Calculations on a defect pair of an aluminum-for-zirconium substitution and a calcium-for-zirconium substitution in monoclinic ZrO₂ (P2₁/c, No. 14) with HSE06 (remark: the host may rearrange around Al_Zr–Ca_Zr(+1); a lower state of Al_Zr–Ca_Zr(+1) may be missing; the host may rearrange around Al_Zr(+1); the host may rearrange around Ca_Zr(0)) yield an association energy (Al(Zr)¹⁺ + Ca(Zr)⁰ -> (Al(Zr)-Ca(Zr))¹⁺, positive = bound) of 1.32 eV.
With r2SCAN, we obtain for F on O's site next to a vacancy of Si in HfSiO4 (I41/amd) (remark: the host may rearrange around F_O–v_Si(0); F_O–v_Si can rearrange into a lower defect; v_Si can rearrange into a lower defect) an association energy (F(O)¹⁺ + V(Si)¹⁻ -> (F(O)-V(Si))⁰, positive = bound) of 2.62 eV.
Calculations on a defect pair of an antimony-for-germanium substitution and a germanium vacancy in argutite (GeO₂) with r2SCAN (remark: the host may rearrange around Sb_Ge–v_Ge(+1); v_Ge(0) can rearrange into a lower defect; the host may rearrange around v_Ge(0); v_Ge can rearrange into a lower defect) yield an association energy (Sb(Ge)¹⁺ + V(Ge)⁰ -> (Sb(Ge)-V(Ge))¹⁺, positive = bound) of 0.58 eV.
With HSE06, we obtain for a defect pair of an aluminum-for-silicon substitution and a boron-for-silicon substitution in 3C-SiC an association energy (EF at midgap, positive = bound) of -0.48 eV and an association energy (EF at the CBM, positive = bound) of -0.48 eV.
Calculations on a defect pair of a lanthanum-for-hafnium substitution and a scandium-for-hafnium substitution in ZrHfO₄ (Pc, No. 7) (alloy with ordered site occupancy) with PBE0 (remark: the host may rearrange around La_Hf–Sc_Hf(0)) yield an association energy (La(Hf)⁰ + Sc(Hf)⁰ -> (La(Hf)-Sc(Hf))⁰, positive = bound) of 1.07 eV.
Calculations on a defect pair of a boron-for-silicon substitution and a phosphorus-for-silicon substitution in beta-Si₃N₄ (P6₃/m, No. 176) with HSE06 (remark: some electrons of B_Si–P_Si(-4) may be the host's own; B_Si–P_Si(-4) may not be converged; some electrons of P_Si(-3) may be the host's own) yield an association energy (EF at the CBM, positive = bound) of -1.34 eV.
Calculations on a defect pair of a phosphorus-for-germanium substitution and an antimony-for-silicon substitution in zinc-blende SiGe (alloy with ordered site occupancy) with HSE06 yield an association energy (EF at the CBM, positive = bound) of 0.48 eV and an association energy (neutral pair from neutral constituents, positive = bound) of 0.48 eV.
Calculations on a defect pair of a lutetium-for-hafnium substitution and a strontium-for-hafnium substitution in monoclinic HfO₂ with PBE0 (remark: the host may rearrange around Lu_Hf–Sr_Hf(0); the host may rearrange around Sr_Hf(+1)) yield an association energy (Lu(Hf)¹⁻ + Sr(Hf)¹⁺ -> (Lu(Hf)-Sr(Hf))⁰, positive = bound) of 0.80 eV.